Computed values

HSE06+BSE run on Be4Si3CN8 (#5), -3.6% strain along [001], no Poisson relaxation finished: 589 nm refractive index with excitonic contributions included = 2.170
r²SCAN run on CdZn2S2Se (I-4m2), at 2 GPa finished: isotropic average of the lattice thermal conductivity tensor at 300 K = 11.41 W/(m K), lattice thermal conductivity κ_⊥ (normal to c) at 300 K = 12.83 W/(m K), lattice thermal conductivity (κ_xx + κ_yy + κ_zz)/3 at 300 K with one isotope per element = 11.92 W/(m K)
PET-OMat-S (machine-learned potential) run on ScIr2RhB2 (#65) finished: ΔH_f = -0.65 eV per atom
r²SCAN+rVV10 run on Zn7S2Se3Te2 (#160) finished: CBM effective mass = 0.15 m0
vdW-DF3-opt2 run on Au2Pd (#139) finished: density of states N(E) averaged over approximately E_F ± 0.2 eV = 0.289 states/eV per atom, avg. Fermi velocity v_F = 9.392 10⁵ m/s
r²SCAN run on Zr6ScGa2P3 (#12) finished: density of states N(E) averaged over approximately E_F ± 0.4 eV = 0.753 states/eV per atom
r²SCAN+D3(BJ)-ATM run on TiMoCu2 (Imm2) finished: density of states N(E) averaged over approximately E_F ± 0.2 eV = 1.015 states/eV per atom, avg. Fermi velocity v_F = 2.013 10⁵ m/s
r²SCAN run on CsNaS2 (#44) (remark: doubtful: two programs disagree under PBEsol) finished: hole conductivity effective mass (directional harmonic mean) = 2.131 m0
rVV10 run on ZrW3Se7Te (#156) finished: mean atomic volume = 23.0 Å^3/atom
r²SCAN-L run on AlInGa4P2Sb4 (#8) finished: density of states N(E) averaged over approximately E_F ± 0.4 eV = 0.069 states/eV per atom
PET-OMAD-S (machine-learned potential) run on double perovskite MgLa2GeO6, at 5 GPa finished: wavenumber of the lowest-lying optical phonon at the Brillouin zone centre (negative if imaginary) = 101.3 cm^-1
GGA-PBEsol run on La2Ni2Zn (#12) finished: unit cell dimension a = 6.915 angstrom, unit-cell edge length b = 8.366 angstrom, c = 4.323 angstrom, calculated density = 7.824 g/cm³, ⟨d_NN⟩ = 2.685 angstrom, average distance from Ni to its 10 nearest neighbors = 2.839 angstrom